Cd1 Cr2 O6 V1 (R3, #146), +3% uniaxial strain along [11-20] / HSEsol / maximum local spin moment 2.614 Bohr magnetons